Simulation summary

formula & symmetry & method & cell volume per atom [Å³ per atom] \\
\hline
trigonal Ba3Zr2SnO9 & P-3m1 & r²SCAN & 14.6 \\